Simulation summary

When bulk PbS (cubic, Fm-3m) is measured, the band gap is 0.41 eV (298 K). With DFT (PBE), we obtain for the (001) surface of galena (PbS) (space group Fm-3m) (9.0 Å film) a calculated band gap of 1.0 eV.
Calculations on In2Hf2O7 (space group C2/m) with MACE-MPA-0+D3(BJ) (machine-learned potential) yield a formation energy of -2.7 eV/atom.